Computed values

Ag2In2SeTe3 (Pc); DFT-LDA (remark: doubtful: it includes the strain energy of another functional's geometry); formation energy: -0.21 eV/atom
Be2HgSe5Zn2 (R3m); SevenNet-l3i5 (machine-learned potential); formation energy: -0.58 eV/atom